CO on the (111) surface of rhodium precovered with 6.0 nitrogen atoms per nm², surface cell area 1.01 nm² / rev-vdW-DF2 (remark: the layer has a lower arrangement that the search missed) / minimum adsorbate–surface C–Rh distance 1.85 angstrom / d_C–O of the adsorbed species 1.15 angstrom